DFT results

When In2SiS3 (space group P-1) is calculated with r2SCAN+rVV10 (remark: without LO-TO splitting), the highest zone-center phonon frequency is 564 cm-1. We ran DFT (r2SCAN) on LiHoSe2 (lithium holmium selenide) (space group R-3m) (remark: without LO-TO splitting) and found that its highest zone-center phonon frequency is 250 cm-1. We ran DFT (r2SCAN) on La2GaN3 (space group C2/c) (remark: without LO-TO splitting) and found that its highest zone-center phonon frequency is 791 cm-1. We ran DFT (r2SCAN) on Y3ZrO6 (yttrium zirconium oxide) (space group R-3) (remark: has imaginary modes; without LO-TO splitting) and found that its highest zone-center phonon frequency is 699 cm-1.